Calculated properties

Q: What does r2SCAN give for KAu2Zn3 intermetallic (P6/mmm)?
A: The theoretical density is 8.59 g/cc, the cohesion energy is 2.25 eV per atom and the total DOS at the Fermi energy is 0.229 per eV per atom.

Q: What does r2SCAN give for uranium nickel phosphide (UNi2P2) (I4/mmm)?
A: The theoretical density is 9.66 g/cc, the decomposition energy (negative if stable) is 59 meV per atom, the cohesion energy is 5.20 eV per atom and the total DOS at the Fermi energy is 0.48 per eV per atom.

Task: estimate the r²SCAN+rVV10 result for KTaSe3 (Cmc21).
Answer: theoretical density 5.55 g/cc, cohesion energy 4.57 eV per atom and total DOS at the Fermi energy 0.10 per eV per atom

Task: estimate the PBE result for YbAuIn intermetallic (P-62m).
Answer: theoretical density 11.28 g/cc, decomposition energy (negative if stable) -42 meV per atom, cohesion energy 3.04 eV per atom and total DOS at the Fermi energy 0.98 per eV per atom

Q: What does PBE give for Na3Y3I4Br8 (P2/m)?
A: The theoretical density is 2.78 g/cc and the cohesion energy is 3.44 eV per atom.

Q: What does r²SCAN+U give for Co3(C2O4)(SeO3)2 (C2/m)?
A: The theoretical density is 4.12 g/cc and the decomposition energy (negative if stable) is 98 meV per atom.

Task: estimate the r2SCAN result for Na3Tl4Pb intermetallic (I-42d).
Answer: theoretical density 8.11 g/cc, decomposition energy (negative if stable) 44 meV per atom, cohesion energy 1.91 eV per atom and total DOS at the Fermi energy 0.44 per eV per atom

Task: estimate the PBE result for CsFe2O3Cl (P6322).
Answer: theoretical density 3.31 g/cc, decomposition energy (negative if stable) 92 meV per atom and cohesion energy 4.44 eV per atom

Q: What does r²SCAN+rVV10 give for KCdBi (P4/nmm)?
A: The theoretical density is 6.04 g/cc, the decomposition energy (negative if stable) is 6 meV per atom, the cohesion energy is 2.02 eV per atom and the total DOS at the Fermi energy is 0.07 per eV per atom.

Q: What does r²SCAN+rVV10 give for Ra2P2S6 (P21/c)?
A: The theoretical density is 4.46 g/cc, the decomposition energy (negative if stable) is -65 meV per atom and the cohesion energy is 4.26 eV per atom.

Task: estimate the r2SCAN result for ScPt2Al intermetallic (Pnma).
Answer: theoretical density 11.43 g/cc, decomposition energy (negative if stable) 89 meV per atom, cohesion energy 5.92 eV per atom and total DOS at the Fermi energy 0.46 per eV per atom

Task: estimate the r²SCAN+rVV10 result for Bi2Mn3Se6 (C222).
Answer: theoretical density 5.90 g/cc, decomposition energy (negative if stable) 103 meV per atom and cohesion energy 3.48 eV per atom

Task: estimate the r²SCAN+U+rVV10 result for MnO(OH) (Cc).
Answer: theoretical density 3.96 g/cc
In the lab, MnO(OH) (phase not stated) shows a density of 4.3 g/cm³.

Q: What does r2SCAN give for manganese vanadium oxide (MnVO4) (Imma)?
A: The theoretical density is 4.55 g/cc, the decomposition energy (negative if stable) is 7 meV per atom and the cohesion energy is 5.55 eV per atom.

Q: What does r2SCAN give for sodium aluminum sulfide (NaAlS2) (I-42d)?
A: The theoretical density is 2.10 g/cc, the decomposition energy (negative if stable) is -56 meV per atom and the cohesion energy is 4.07 eV per atom.

Q: What does r²SCAN+rVV10 give for praseodymium hafnium arsenide (PrHfAs) (P4/nmm)?
A: The theoretical density is 9.25 g/cc, the decomposition energy (negative if stable) is 137 meV per atom and the total DOS at the Fermi energy is 0.62 per eV per atom.